Computed values

We ran r2SCAN on TiCrSi4C6 (space group Pmm2) and found that its density of states within about 0.4 eV of the Fermi energy is 0.129 states/eV per atom, its DOS spin polarization near EF is 83.52 % and its maximum local spin moment is 1.809 Bohr magnetons.
We ran HSE06 on pyrite-type PtBi2 and found that its density of states within about 0.4 eV of the Fermi energy is 0.279 states/eV per atom.
We ran r2SCAN+SOC on Mo3AlCN (space group P-3m1) and found that its density of states within about 0.4 eV of the Fermi energy is 0.743 states/eV per atom.
We ran optB88-vdW on Ba2Cu3Ag (space group Cm) and found that its density of states within about 0.4 eV of the Fermi energy is 0.436 states/eV per atom.
We ran r2SCAN on In2Al5As4Bi3 (space group R3m) (lattice parameters set to In2Al5As4Sb3 values) and found that its density of states within about 0.4 eV of the Fermi energy is 0.070 states/eV per atom.
When V2CrFe (space group C2) is calculated with HSEsol, the density of states within about 0.4 eV of the Fermi energy is 0.465 states/eV per atom and the maximum zone-centre phonon frequency ω_max of the modelled cell is 359.7 cm^-1.
We ran HSE06 on ordered Sr0.5Ca0.5RuSi (space group P4mm) and found that its density of states within about 0.4 eV of the Fermi energy is 0.258 states/eV per atom and its maximum zone-centre phonon frequency ω_max of the modelled cell is 406.4 cm^-1.
When HgScAu2Si2 (space group Amm2) is calculated with HSE03, the density of states within about 0.4 eV of the Fermi energy is 0.247 states/eV per atom.
When ZrTaC2 (space group P4mm) (lattice parameters set to TiTaC2 values) is calculated with r2SCAN, the density of states within about 0.4 eV of the Fermi energy is 0.237 states/eV per atom.
When L10 ZnPt (lattice parameters set to MnPt values) is calculated with SCAN, the density of states within about 0.4 eV of the Fermi energy is 0.236 states/eV per atom.
We ran r2SCAN on Sr9Te2Se (space group C2/m) and found that its density of states within about 0.4 eV of the Fermi energy is 0.815 states/eV per atom.
We ran HSE06 on Mg2TaAlB8 (space group P6/mmm) and found that its density of states within about 0.4 eV of the Fermi energy is 0.133 states/eV per atom, its G_Hill is 157.1 GPa, its modulus of elasticity (Hill average) is 372.1 GPa, its stiffness matrix element C11 is 602.9 GPa, its stiffness matrix element C12 is 69.13 GPa and its stiffness matrix element C13 is 18.29 GPa.